DFT results

Compound, Symmetry, Functional, Result, measured
KMg2GaF6, R3m, r2SCAN, density 3.55 g/cm³; energy above competing phases 102 meV/atom; cohesive energy 4.47 eV/atom, -
PoTe2, P-3m1, r²SCAN+rVV10, density 7.26 g/cm³; energy above competing phases -13 meV/atom; cohesive energy 2.50 eV/atom, -
Cr3OsO6(OH)2, "C2/m, monoclinic", r2SCAN, density 6.30 g/cm³, -
Cs3As (cesium arsenide), "I4/mcm, tetragonal", r²SCAN+rVV10, density 4.45 g/cm³; energy above competing phases 161 meV/atom; cohesive energy 1.65 eV/atom; states at Fermi level 0.81 per eV per atom, -
LaCrOSe2, C2/m, r2SCAN, density 6.32 g/cm³; energy above competing phases 8 meV/atom; cohesive energy 5.22 eV/atom; states at Fermi level 0.07 per eV per atom, -
La2Pd3Ge5, "Ibam, orthorhombic", r2SCAN, density 8.15 g/cm³; energy above competing phases -24 meV/atom; cohesive energy 4.78 eV/atom; states at Fermi level 0.36 per eV per atom, -
Cu3Re4O12, "Im-3, cubic", r2SCAN, density 9.23 g/cm³; cohesive energy 5.34 eV/atom; states at Fermi level 0.417 per eV per atom, -
Rb2MnF5, "I4mm, tetragonal", r²SCAN+U, density 3.47 g/cm³; energy above competing phases 82 meV/atom, -
cotunnite-type magnesium hydride, -, r2SCAN, density 1.79 g/cm³; energy above competing phases 95 meV/atom; cohesive energy 2.30 eV/atom, "MgH2 (P42/mnm): cohesive energy 658.3 kJ/mol (enthalpy of atomisation at 298 K); MgH2 (tetragonal, P42/mnm): density 1.45 g/cm³ (298 K)"
Ba2LaTaO6, I4/m, r2SCAN, density 7.09 g/cm³; cohesive energy 6.68 eV/atom, -
YScAl2O6, "Pmc21, orthorhombic", PBE, density 4.71 g/cm³; energy above competing phases 54 meV/atom; cohesive energy 6.64 eV/atom, -
MnCrO2(OH)2, "Fdd2, orthorhombic", r²SCAN+U, density 4.44 g/cm³, -
cinnabar-type mercury telluride, -, r2SCAN, density 8.32 g/cm³; energy above competing phases 34 meV/atom; cohesive energy 1.53 eV/atom, "HgTe (F-43m): cohesive energy 295 kJ/mol (heats of formation); HgTe (zincblende, F-43m): density 8.076 g/cm³ (300 K)"
KB5O7(OH)2, "P21/c, monoclinic", r²SCAN+rVV10, density 2.29 g/cm³; energy above competing phases -2 meV/atom; cohesive energy 6.05 eV/atom, -
Cs2HgPtF6, "Fm-3m, cubic", r2SCAN, density 5.93 g/cm³; energy above competing phases 87 meV/atom; cohesive energy 3.38 eV/atom, -
Ca2NiO2Br2, "I4/mmm, tetragonal", r²SCAN+rVV10, density 4.38 g/cm³; cohesive energy 4.82 eV/atom, -